Simulation summary

Within PBE, a neutral In-on-Ga antisite (In_Ga) (site 1 of 3) in ordered In0.4Ga0.6As [No. 160] (vs. pure elements, 30 atoms/cell) is found to have a ΔEf of 0.17 eV.
Within LDA, a neutral vacancy on the O sublattice (V_O) (next to 1 Al, 1 As and 1 Li) in LiAlAs2O7 [No. 5] (vs. pure elements, 33 atoms/cell) (remark: doubtful: it includes the strain energy of another functional's geometry) is found to have a ΔEf of 2.58 eV.